First-principles data

Within r²SCAN, Bi2AlS4I in C2/m (+1% biaxial strain in the (001) plane) is found to have a lattice parameter a of 12.28 angstrom, a lattice constant b of 3.870 angstrom, a c lattice constant of 10.17 angstrom, a theoretical density of 5.429 g/cc, a mean distance to the closest neighbouring atom of 2.613 angstrom and a shortest S nearest-neighbour distance of 2.350 angstrom.
AlGa₅B₂N₈ in P3m1 (at 3 GPa) was studied in r²SCAN, where its lattice parameter a equals 3.030 angstrom, its c lattice constant equals 19.79 angstrom, its theoretical density equals 5.373 g/cc and its mean distance to the closest neighbouring atom equals 1.783 angstrom.
Within r2SCAN+D3(BJ), W₃TaSe₈ in P6̄m2 is found to have a lattice parameter a of 3.338 angstrom, a c lattice constant of 26.01 angstrom, a theoretical density of 9.026 g/cc, a mean distance to the closest neighbouring atom of 2.545 angstrom, a shortest W nearest-neighbour distance of 2.538 angstrom and a distance from tungsten to the furthest atom in its first coordination sphere of 2.538 angstrom.
CuAg₂NiO₄ in P2/m was studied in r²SCAN, where its lattice parameter a equals 5.060 angstrom, its lattice constant b equals 2.962 angstrom, its c lattice constant equals 6.407 angstrom, its theoretical density equals 7.258 g/cc, its mean distance to the closest neighbouring atom equals 1.966 angstrom and its lattice parameter β (conventional cell) equals 106.7 °.
Within r²SCAN, InSb₃Se₂Te₄ in Imm2 is found to have a lattice parameter a of 4.282 angstrom, a lattice constant b of 6.184 angstrom, a c lattice constant of 22.45 angstrom, a theoretical density of 6.417 g/cc and a mean distance to the closest neighbouring atom of 2.969 angstrom.
Within HSE06, paraelectric Al₂BaO₄ is found to have a lattice parameter a of 5.209 angstrom, a c lattice constant of 8.888 angstrom, a theoretical density of 4.059 g/cc, a mean distance to the closest neighbouring atom of 1.909 angstrom, a shortest Al nearest-neighbour distance of 1.741 angstrom and a distance from aluminum to the furthest atom in its first coordination sphere of 1.751 angstrom. In experiments on it, a = 5.22, c = 8.78 Å (H2_8). In experiments on Al2BaO4 (P63), the density is 3.99 g/cm³.
CuNd₂O₄ in I4/mmm was studied in PBEsol, where its lattice parameter a equals 3.892 angstrom, its c lattice constant equals 11.75 angstrom, its theoretical density equals 7.765 g/cc and its mean distance to the closest neighbouring atom equals 2.146 angstrom. Measurements on it find a = 3.945, c = 12.174 Å (T' (CuNd2O4 type), polycrystal, oxygen content 3.95 by TGA, powder XRD) and a density of 7.3 g/cm³ (tetragonal).
Fe₃B in I4̄2m (-1.5% equibiaxial strain in (001)) was studied in PBEsol, where its lattice parameter a equals 8.303 angstrom, its c lattice constant equals 4.187 angstrom, its theoretical density equals 8.208 g/cc, its mean distance to the closest neighbouring atom equals 2.088 angstrom, its shortest B nearest-neighbour distance equals 2.072 angstrom and its distance from boron to the furthest atom in its first coordination sphere equals 2.162 angstrom. Experimentally, unstrained Fe3B (phase not stated) has a density of 7.383 g/cm³ (X-ray).